First-principles data

We ran PET-OMat-S (machine-learned potential) on Ta$_{4}$Cr$_{3}$ [No. 191] (+2.4% [0001] uniaxial strain) and found that its energy relative to the unstrained cell is 7.894 meV/atom and its uniaxial stress, positive in tension is 6.408 GPa.